Computed values

Calculations on Ga₅PdY₃ (P6̄2m) with r2SCAN meta-GGA yield an average Bader charge of Y of 1.59 e, an average Bader charge of Pd of -1.21 e and an average Bader charge of Ga of -0.71 e.